Simulation summary

| formula | space group | theory | result |
|---|---|---|---|
| MnCs2F4 | I4/mmm | DFT-r2SCAN | maximum site-projected spin moment 4.616 μ_B |
| B4N2PAs | P3m1 | MACE-MPA-0 (machine-learned potential) | B_0 192 GPa |